Calculated properties

## Ru (10-13) grain boundary with C at interstitial site 1
LDA (CP2K, on a learned potential's structure) results
specific resistance: 0.379 fΩ m²

## a Σ13(510) grain boundary in W with P in hole 3
r²SCAN (VASP, on a learned potential's structure, cutoff ev: 450, mesh ang: 32, semicore: True) results
segregation energy per defect: -1.92 eV
boundary energy: 1.27 J/m²